Crystal	Case	Theory	Remark	Result
subsurface interstitial H under the Pd(111) surface	1.7 H atoms/nm², most stable site 2.15 to 4.3 Å deep	RPBE on rescaled rev-vdW-DF2 geometries	-	absorption energy (H taken from gaseous ½ H2, negative if exothermic) 0.06 eV
hexagonal MoSi2(10-11), Si termination, with P in a subsurface interstitial site	1.4 P atoms/nm², most stable site up to 2.15 Å deep	r2SCAN+rVV10 on rescaled rev-vdW-DF2 geometries	the same calculation in rev-vdW-DF2 missed its lab check on pure metals; a host atom moved far off its site; metastable, as a structure with a displaced host atom lies over 1 eV lower	absorption energy (P taken from gaseous PH3 minus 3/2 H2, negative if exothermic) 2.74 eV; energy relative to P on the surface 4.06 eV